{"compound": "stannite Cu2HgGeS4", "space_group": "I-42m, tetragonal", "system": "(102) surface plane", "method": "r²SCAN+rVV10", "surface energy σ [J/m^2]": 0.6}
{"compound": "Ba5Ag2Au2", "space_group": "Cmce, orthorhombic", "system": "(110) surface plane", "method": "DFT (r2SCAN)", "surface energy σ [J/m^2]": 0.4}